{"compound": "GdCr3(BO3)4", "space_group": "R32", "system": "at 300 K", "method": "r²SCAN+U", "cubic-to-harmonic force ratio in percent at classical thermal displacements": 12, "4ph percentage of the scattering rate of heat-carrying modes": 13, "percent of lattice heat conduction due to interband phonon tunneling": 6}
{"compound": "monoclinic ordered Sn0.5Ge0.5Te", "space_group": "Pm, monoclinic", "system": "300 K", "method": "r²SCAN+rVV10", "median mean free path of heat carriers [nm]": 8.9, "median phonon group velocity (heat-carrying modes) [km/s]": 1.6, "median relaxation time of heat-carrying phonons [ps]": 5.9}
{"compound": "orthorhombic Mg2(PO4)Cl", "space_group": "Pna21, orthorhombic", "method": "DFT-r2SCAN", "remark": "signs depend on the cell's orientation", "ionic contribution to the Pockels coefficient r23 [pm/V]": -0.52, "ionic contribution to the Pockels coefficient r33 [pm/V]": 0.50, "ionic contribution to the Pockels coefficient r42 [pm/V]": -0.33, "ionic contribution to the Pockels coefficient r13 [pm/V]": -0.14, "ionic contribution to the Pockels coefficient r51 [pm/V]": -0.09}
{"compound": "zinc-blende indium(III) antimonide", "space_group": "F-43m, cubic", "system": "300 K", "method": "r²SCAN+rVV10", "cubic-to-harmonic force ratio in percent at classical thermal displacements": 20, "4ph percentage of the scattering rate of heat-carrying modes": 25, "percent of lattice heat conduction due to interband phonon tunneling": 1}
{"compound": "tetragonal SrAc2H4S2", "space_group": "I4/mmm, tetragonal", "system": "300 K", "method": "DFT-r2SCAN", "cubic-to-harmonic force ratio in percent at classical thermal displacements": 17, "4ph percentage of the scattering rate of heat-carrying modes": 6, "percent of lattice heat conduction due to interband phonon tunneling": 2}
{"compound": "monoclinic ordered Mg0.5Cd0.5S", "space_group": "Cm, monoclinic", "system": "300 K", "method": "DFT-r2SCAN", "50% thermal conductivity accumulation frequency at 100 nm grain size [cm⁻¹]": 53, "90% thermal conductivity accumulation frequency at 100 nm grain size [cm⁻¹]": 149}
{"compound": "LaMgB3O7", "space_group": "Cmme", "method": "DFT-r2SCAN", "root-mean-square displacement of boron atoms along a at 298 K [Å]": 0.061, "b-axis RMS displacement of B at 298 K [Å]": 0.058, "r.m.s. amplitude of thermal vibration of B along the c-axis at T = 298 K [Å]": 0.058, "root-mean-square displacement of oxygen atoms along a at 298 K [Å]": 0.068, "b-axis RMS displacement of O at 298 K [Å]": 0.061, "r.m.s. amplitude of thermal vibration of O along the c-axis at T = 298 K [Å]": 0.059}
{"compound": "monoclinic MnGeSe4", "space_group": "P2/m, monoclinic", "system": "300 K", "method": "r²SCAN+rVV10", "ω at 50% κph accumulation [cm⁻¹]": 58, "ω at 90% κph accumulation [cm⁻¹]": 114}
{"compound": "Ba2Ca3Sb4", "space_group": "P21/c", "method": "r²SCAN+rVV10", "remark": "without LO-TO splitting", "highest Γ-point phonon frequency [cm⁻¹]": 221}
{"compound": "2-MnP4", "space_group": "P-1", "system": "holes", "method": "r²SCAN with spin–orbit coupling", "remark": "The undoped crystal's own electrons and holes change the coefficient by 10 μV/K or more up to 10¹⁸ per cm³ at 600 K and up to 10²⁰ at 900 K, and the second set's often at heavier doping and lower temperature too. Those values, of which some even have their sign reversed, hang on the gap, and on giving electrons and holes the same relaxation time. r2SCAN usually makes a gap too narrow. HSE06 gives these bands a gap of 1.52 eV", "900 K Seebeck coefficient when doped to 1e+18 carriers per cubic centimeter [uV/K]": -13, "900 K Seebeck coefficient when doped to 1e+19 carriers per cubic centimeter [uV/K]": 217, "900 K Seebeck coefficient when doped to 1e+20 carriers per cubic centimeter [uV/K]": 376, "900 K Seebeck coefficient when doped to 1e+21 carriers per cubic centimeter [uV/K]": 201}
{"compound": "HfFeIrAl", "space_group": "F-43m", "method": "DFT-r2SCAN", "average on-site force constant of Hf [N/m]": 291, "average on-site force constant of Fe [N/m]": 172, "average on-site force constant of Ir [N/m]": 264, "average on-site force constant of Al [N/m]": 146}
{"compound": "BaAlRuO6", "space_group": "P312", "method": "r²SCAN and HSE06", "εs": 14}